low-density non-crystalline InGaZnO4 (mass density 5.53 g/cm³), In atom (bonded to 6 O; to 5 O without the defect; 3.83 Å from the defect) at interstitial H (charge -1; as H on metal; nearest metals Ga at 1.7 Å, Zn at 1.8 Å, Zn at 2.1 Å, Zn at 3.3 Å and Ga at 3.7 Å) / HSE06 on r²SCAN geometries (remark: such values missed their lab check, which had only other elements; a learned potential made the glass; usually not the lowest form at this charge; includes a lasting rearrangement of the glass; the sign means little, as η is near 1) / quadrupole coupling C_Q of ¹¹⁵In -255 MHz
amorphous In-Zn oxide (In:Zn = 1:3), Zn atom (bonded to 5 O; 3.91 Å from the defect) at interstitial H (charge +1; as a hydroxyl; nearest metals Zn at 2.1 Å, Zn at 2.4 Å, In at 2.6 Å, In at 2.7 Å and Zn at 2.7 Å) / r2SCAN meta-GGA (remark: such values missed their lab check; a learned potential made the glass; includes a lasting rearrangement of the glass) / quadrupole coupling C_Q of ⁶⁷Zn -21.1 MHz / field-gradient asymmetry η 0.32
Si(100)-(2×1):H (one H on each dimer atom) after adsorbing 5.1 HCl per nm², removal of one surface atom as SiCl2(g), 1.18 nm² surface cell / RPBE//r²SCAN+rVV10 (remark: not checked against measurements; a rebuilt layer, which a real surface needn't reach; an upper bound) / removal energy (at the easiest site found, with any ligands taken from the surface) 1.09 eV
m-zirconia, Ni_i, at the energy minimum of the migration path / HSE06 hybrid DFT (remark: not checked against measurements) / lowest principal value of the elastic dipole (positive if it expands the crystal) (charge 0) 3.2 eV / middle principal value of the elastic dipole (positive if it expands the crystal) (charge 0) 4.7 eV / highest principal value of the elastic dipole (positive if it expands the crystal) (charge 0) 12.9 eV
Al2O3 (amorphous), one Ar atom, guest at the saddle point in one glass model's migration bottleneck, inside a ring with 5 Al and 5 O members, centred 1.87 Å from the nearest atom before gas insertion, tightest contact Ar to O 2.41 Å / r²SCAN+rVV10 (remark: a learned potential made the glass; bonds of the glass change) / harmonic wavenumber of the guest with the glass held still (highest mode) 340 cm-1 / harmonic wavenumber of the guest with the glass held still (2nd highest mode) 280 cm-1
amorphous phase of In-Ga-Zn-O with 2:2:1 cation stoichiometry, O atom (neighbours Ga at 1.90 Å (which has 3 O), In at 2.14 Å (5 O), In at 2.14 Å (5 O); 2.89 Å from the defect) at interstitial H (charge -1; as H on metal; nearest metals Ga at 1.6 Å, In at 2.5 Å, Zn at 3.3 Å, Zn at 3.3 Å and In at 3.3 Å) / LAK ΔSCF on r²SCAN geometries (remark: not checked against measurements; a learned potential made the glass; usually not the lowest form at this charge; without the cell's charged background, about 0.2 eV higher per unit of positive charge) / core-level O 1s binding-energy shift (relative to its element's mean in the defect-free film) -0.38 eV
reaction Ta(N(CH3)2)* → Ta* + N(CH3)2* on N-terminated ε-TaN(10-11) / r²SCAN+rVV10//rev-vdW-DF2 (remark: this method puts whole depositions too far uphill) / reaction energy (each species adsorbed separately) 0.47 eV
gaseous TaClBr3, name: tribromochlorotantalum / binary-encounter-Bethe (BEB) theory on Hartree-Fock orbitals with an ωB97M-V threshold (remark: not checked against measurements; Hartree-Fock's electronic state may differ from DFT's) / total electron-impact ionization cross section at 8 eV 0.0629 Å² / total electron-impact ionization cross section at 10 eV 0.308 Å² / total electron-impact ionization cross section at 12 eV 0.592 Å² / total electron-impact ionization cross section at 15 eV 2.87 Å² / total electron-impact ionization cross section at 20 eV 7.76 Å² / total electron-impact ionization cross section at 30 eV 13.5 Å²
clean monoclinic HfO2(-111) surface, reaction Hf* + 2 In(CH3)3(g) → [2 In in Hf's place, with 2 CH3 adsorbed]* + Hf(CH3)4(g) at a top Hf atom (originally bonded to 6 O), 1.31 nm² surface cell / r²SCAN+rVV10 (remark: not checked against measurements) / reaction energy of the conversion 2.42 eV
the reaction Al(Me-amd)Cl* → Al(Me-amd)* + Cl* on Al/Ni-terminated NiAl(110), Me-amd: N,N'-dimethylacetamidinate / rev-vdW-DF2 (remark: this method missed its lab check; the top lies below the separated reactants or products) / activation barrier from the adsorbed reactant 0.49 eV
the reaction CH2C(CH)CH2* → CH2C(CH)CH* + H* on Ru/Si-terminated CsCl-type RuSi(110) / r²SCAN+rVV10//rev-vdW-DF2 (remark: the same calculation in rev-vdW-DF2 missed its lab check) / activation barrier from the adsorbed reactant 0.76 eV
fluorite-type Ga2Au, single-crystalline, specularity parameter p = 0, average over crystal orientations / RPBE + a Boltzmann size-effect model (remark: not checked against measurements; its bulk resistivity comes from a calculation that missed its lab check) / thin-film resistivity at 295 K (5 nm thick) 21.9 μΩ cm / thin-film resistivity at 295 K (10 nm thick) 16.9 μΩ cm / thin-film resistivity at 295 K (20 nm thick) 14.2 μΩ cm / thin-film resistivity at 295 K (50 nm thick) 12.7 μΩ cm